Crystal, Space group, Method, Result
PbSnO₂Te, I4mm, SevenNet-0 (machine-learned potential), cell volume per atom 20.1 Å^3/atom
InGa₂B₂As₅, I-4m2, DFT-PBEsol, theoretical minimum direct band gap 0.220 eV